Simulation summary

Crystal & System & Method & Remark & Barrier height ΔE‡ above the adsorbed pre-reaction complex [eV] & ΔE$_{TS}$ vs. isolated reactants [eV] & E$_a$,rev (from adsorbed products) [eV] \\
\hline
CH$_3$-passivated Si(111) with one CH$_3$ per outermost Si atom & etch step (*Si)3Si(CH3) + HF(g) + H2O(g) → (*Si)2SiF(CH3) + *SiH + H2O(g) (HF breaking the Si-Si back bond, with H2O as the proton's relay), cell area 1.15 nm² & r2SCAN+rVV10 & this method missed its lab check on barriers & 2.99 & 2.28 & 2.46 \\